First-principles data

interstitial H in a stack of orthorhombic Hf0.5Zr0.5O2 between TiN(111) electrodes (8.0 Å from the electrode's outer plane at interface 1, in the orthorhombic Hf0.5Zr0.5O2, 6.3×10¹³ per cm²) was studied in r²SCAN (remark: one site in one model), where its Bader electrons gained by the electrode from the defect equals 0.10, its Bader partial charge of H equals -0.56 e and its length of the shortest bond formed by the H atom, with Zr equals 2.13 Å.

SnO$_2$ (P42/mnm) doped on the O site at an atomic ratio Cl/(Cl+O) of 2.08% (1.1×10²¹ cm⁻³) (periodic impurities in the neutral charge state, lattice vectors from r2SCAN before doping, defect point group C$_{2v}$, SOC off) was studied in HSE06 on r²SCAN geometries (remark: this method missed its lab check; another form is close in energy, and other methods may prefer it), where its theoretical doping-induced band gap change between the host-like band edges equals -0.106 eV.

Within r²SCAN, a Zn atom (bonded to 4 O; 2.07 Å from the defect) at an O vacancy (charge +2; the missing O was bonded to 1 Ga and 3 Zn; nearest metals Zn at 2.1 Å, Zn at 2.1 Å, Ga at 2.1 Å, Zn at 2.3 Å and Ga at 3.1 Å) in amorphous InGaZnO4 (remark: not checked against measurements; a learned potential made the glass; without the cell's charged background, about 0.2 eV higher per unit of positive charge; with the core hole its sign may differ) is found to have an initial-state ΔBE(Zn 1s) vs. the Zn mean in the defect-free film of -0.24 eV and an initial-state Zn 1s core-level shift (CLS) from the same atom's binding energy in the pristine structure of 0.17 eV.

Within r²SCAN+rVV10, OH adsorbed on Si0.5Ge0.5(100), with OH on each dimer's Si and H on its Ge, on alternate sides of the row (molecular adsorbate, areal density 0.82 nm⁻²) (remark: one random arrangement of the alloy; a bond of the surface opens) is found to have a substrate deformation energy E$_{def}$,sub of 2.64 eV, an adsorbate contribution to the deformation energy of 0.01 eV, a ΔE$_{int}$ of the deformed adsorbate and slab of -5.79 eV, a nonlocal dispersion component of E$_{ads}$ of -0.11 eV, an adsorption-induced change in zero-point energy of 0.14 eV and a highest adsorbate harmonic frequency of 3813 cm⁻¹.

the gas-phase reaction SiCl$_4$ + HCOOH → SiCl$_3$OCHO + HCl was studied in transition-state theory with Eckart tunneling on r²SCAN-D4//ωB97X-D3(BJ) (remark: the same calculation in ωB97M-V missed its lab check on rates), where its log10 k at 100 °C (high-pressure limit, k in cm³ molecule⁻¹ s⁻¹) equals -24.0, its log10 k at 200 °C (high-pressure limit, k in cm³ molecule⁻¹ s⁻¹) equals -22.0, its log10 k at 300 °C (high-pressure limit, k in cm³ molecule⁻¹ s⁻¹) equals -20.7 and its log10 k at 400 °C (high-pressure limit, k in cm³ molecule⁻¹ s⁻¹) equals -19.7.

Within ωB97X-D3(BJ), gaseous Rh(acac)2 (name: bis(acetylacetonato)rhodium) is found to have a Rh–O distance (center to ligand) of 2.007 Å, a smallest ∠(O–Rh–O) of 87 deg and a maximum O-Rh-O angle of 180 deg.

Within RPBE, O_i at the RuAl(110)/Ti(0001) CSL interface (one solute atom per 1.26 nm², with Ti strained -2.2% and -4.2% to fit a 10:18 surface-cell match at 5.3° rotation) (remark: not checked against measurements; an idealized interface, with no sites tried inside the Ti; a lower, rearranged form isn't counted) is found to have an E$_{seg}$,min (bulk interstitial reference in RuAl, negative = bound) of -3.45 eV.

the reaction AlH3(N(CH3)3)* → AlH3* + N(CH3)3* on Ir(111) precovered with 11.6 Al per nm² (1.03 nm² cell) was studied in harmonic transition-state theory on RPBE//rev-vdW-DF2 (remark: the barrier may be too high, as the path starts above the reactants' lowest state; the saddle has no imaginary mode on a rigid slab; the search may have missed a lower arrangement of the layer; may be too fast, as any rise to the separated fragments isn't counted), where its log10 of the reactive uptake coefficient per gas-surface collision at T = 300 °C equals -4.6.